- Ag5Au2 in C2/m, +2% biaxial strain in the (100) plane: r2SCAN meta-GGA volume per atom 18 Å3/atom